Simulation summary

formula & symmetry & system & method & remark & result \\
\hline
hexagonal YNi$_3$Si$_2$ (yttrium nickel silicide) & P6$_3$/mmc, no. 194 & La on the Y site, 16.7% La & DFT (r2SCAN) & - & unit-cell edge length a 3.918 angstrom; unit-cell parameter c 13.00 angstrom; mean distance between the dopant and its 14 nearest neighbours 3.139 angstrom; change in cell volume per atom 1.444 % \\
rhombohedral BaFe$_2$P$_2$O$_8$ & R$\bar{3}$, no. 148 & Sb on the P site, 1 in 8 & DFT (r2SCAN) & - & unit-cell edge length a 4.876 angstrom; unit-cell parameter c 23.84 angstrom; mean distance between the dopant and its 4 nearest neighbours 1.882 angstrom; change in cell volume per atom 2.505 % \\
scheelite-type YVO$_4$ & - & Er on the vanadium site, 1 in 4 & DFT-PBEsol & - & unit-cell edge length a 5.124 angstrom; unit-cell parameter c 11.04 angstrom; mean distance between the dopant and its 4 nearest neighbours 2.048 angstrom; change in cell volume per atom 3.953 % \\
rhombohedral Ga$_7$AlAs$_7$Sb & R3m, no. 160 & - & DFT (r2SCAN) & - & unit-cell edge length a 4.050 angstrom; unit-cell parameter c 79.39 angstrom \\
tetragonal TiIrNi$_2$Ge$_2$ (titanium iridium nickel germanide) & P4mm, no. 99 & - & DFT (r2SCAN) & - & unit-cell edge length a 3.636 angstrom; unit-cell parameter c 6.136 angstrom; crystallographic density D$_x$ 10.29 g cm⁻³; mean distance to the closest neighbouring atom 2.405 angstrom; average bond length from Ti to its 9 closest atoms 2.681 angstrom \\
trigonal TiMnTe$_4$ (titanium manganese telluride) & P$\bar{3}$m1, no. 164 & Nb on the Ti site, 1 in 4 & r2SCAN+rVV10 & - & unit-cell edge length a 3.808 angstrom; unit-cell parameter c 12.95 angstrom; mean distance between the dopant and its 6 nearest neighbours 2.806 angstrom; change in cell volume per atom 0.039 % \\
tetragonal intermetallic Sc$_4$ZrAg$_3$ & P4/mmm, no. 123 & Pt on the Ag site (14-fold site), 1 in 12 & DFT (r2SCAN) & - & unit-cell edge length a 3.318 angstrom; unit-cell parameter c 15.08 angstrom; mean distance between the dopant and its 14 nearest neighbours 3.105 angstrom; change in cell volume per atom -0.757 % \\
monoclinic Ba$_5$TaN$_4$F$_2$ & Cm, no. 8 & S on the N site (4-fold site), 1 in 12 & DFT (r2SCAN) & - & unit-cell edge length a 6.505 angstrom; lattice parameter b 10.42 angstrom; unit-cell parameter c 7.957 angstrom; mean distance between the dopant and the closest atom 2.458 angstrom; change in cell volume per atom 2.817 % \\
orthorhombic NaHSe & Ama2, no. 40 & P on the Se site, 1 in 16 & hybrid DFT (HSE06) & - & unit-cell edge length a 7.526 angstrom; lattice parameter b 6.481 angstrom; unit-cell parameter c 6.325 angstrom; mean distance between the dopant and the closest atom 1.428 angstrom; change in cell volume per atom 0.378 % \\
HgN2 & C2/m & - & DFT (r2SCAN) & - & unit-cell edge length a 3.553 angstrom; lattice parameter b 5.932 angstrom; unit-cell parameter c 7.643 angstrom \\
orthorhombic TaFeAs (tantalum iron arsenide) & Pnma, no. 62 & Mo on the Ta site, 1 in 8 & DFT (r2SCAN) & - & unit-cell edge length a 6.238 angstrom; lattice parameter b 3.723 angstrom; unit-cell parameter c 7.026 angstrom; mean distance between the dopant and its 11 nearest neighbours 2.761 angstrom; change in cell volume per atom -0.475 % \\
ZnTiF6 & R-3 & Mg substituting for Zn, 1 in 4 & DFT (r2SCAN) & doubtful & unit-cell edge length a 5.168 angstrom; change in cell volume per atom 0.506 % \\
HfZrNi2Ge4 & P4mm & Pt substituting for Ni, 1 in 8 & DFT (r2SCAN) & - & unit-cell edge length a 3.805 angstrom; unit-cell parameter c 8.927 angstrom; mean distance between the dopant and its 12 nearest neighbours 2.718 angstrom; change in cell volume per atom 1.114 % \\
tetragonal ScTiCu$_4$GaAl & P4/mmm, no. 123 & - & DFT (r2SCAN) & - & unit-cell edge length a 4.276 angstrom; unit-cell parameter c 6.075 angstrom \\
HfTiS2Se2 & C2/m & - & HSE06+D3 & - & unit-cell edge length a 13.66 angstrom; lattice parameter b 3.576 angstrom; unit-cell parameter c 6.184 angstrom; crystallographic density D$_x$ 5.527 g cm⁻³; mean distance to the closest neighbouring atom 2.486 angstrom; β (conventional cell) 116.9 degrees \\
monoclinic PdNb$_2$Se$_6$ (palladium niobium selenide) & C2/m, no. 12 & Sb on the Se site (site 2 of 3), 1 in 30 & r2SCAN+D3(BJ) & - & unit-cell edge length a 12.60 angstrom; lattice parameter b 3.369 angstrom; unit-cell parameter c 10.53 angstrom; mean distance between the dopant and its 3 nearest neighbours 2.775 angstrom; change in cell volume per atom 0.453 % \\
tetragonal MgLaAgSi$_2$ (magnesium lanthanum silver silicide) & I$\bar{4}$m2, no. 119 & - & DFT (r2SCAN) & - & unit-cell edge length a 4.312 angstrom; unit-cell parameter c 10.98 angstrom; crystallographic density D$_x$ 5.323 g cm⁻³; mean distance to the closest neighbouring atom 2.663 angstrom; shortest interatomic distance 2.360 angstrom \\
orthorhombic LaCoGe$_2$Si & Fmm2, no. 42 & - & DFT (r2SCAN) & - & unit-cell edge length a 6.087 angstrom; lattice parameter b 6.093 angstrom; unit-cell parameter c 9.688 angstrom; crystallographic density D$_x$ 6.862 g cm⁻³; mean distance to the closest neighbouring atom 2.459 angstrom; average bond length from Ge to its 2 closest atoms 2.369 angstrom \\
NbMo2ReTe8 & Pmm2 & Bi substituting for Te (site 4 of 4), 1 in 32 & r2SCAN+rVV10 & - & unit-cell edge length a 3.575 angstrom; lattice parameter b 14.02 angstrom; unit-cell parameter c 6.165 angstrom; mean distance between the dopant and its 3 nearest neighbours 2.848 angstrom; change in cell volume per atom -0.607 % \\
tetragonal MgLu$_2$Ge$_2$ (magnesium lutetium germanide) & P4/mbm, no. 127 & Si on the Ge site, 1 in 12 & DFT (r2SCAN) & - & unit-cell edge length a 7.101 angstrom; unit-cell parameter c 4.127 angstrom; mean distance between the dopant and its 9 nearest neighbours 2.856 angstrom; change in cell volume per atom -0.278 % \\
zinc-blende CdTe & F-43m & Pd substituting for Cd, 1 in 16 & DFT (r2SCAN) & - & unit-cell edge length a 6.519 angstrom; mean distance between the dopant and its 4 nearest neighbours 2.650 angstrom; change in cell volume per atom -1.721 % \\
monoclinic Cd$_3$Zn$_2$S$_3$Te$_2$ & Cm, no. 8 & Al on the Cd site (site 2 of 3), 1 in 9 & DFT (r2SCAN) & - & unit-cell edge length a 13.94 angstrom; lattice parameter b 4.240 angstrom; unit-cell parameter c 10.22 angstrom; mean distance between the dopant and its 4 nearest neighbours 2.396 angstrom; change in cell volume per atom -0.895 % \\
rhombohedral MgHgZn$_2$S$_4$ (magnesium mercury zinc sulfide) & R3m, no. 160 & Cl on the S site (next to 1 Hg and 3 Mg), 1 in 16 & DFT (r2SCAN) & - & unit-cell edge length a 3.945 angstrom; unit-cell parameter c 39.93 angstrom; mean distance between the dopant and its 4 nearest neighbours 2.784 angstrom; change in cell volume per atom 2.667 % \\
orthorhombic ScOF & Pnma, no. 62 & S on the O site, 1 in 16 & hybrid DFT (HSE06) & - & unit-cell edge length a 7.401 angstrom; lattice parameter b 3.436 angstrom; unit-cell parameter c 5.454 angstrom; mean distance between the dopant and its 4 nearest neighbours 2.409 angstrom; change in cell volume per atom 3.613 % \\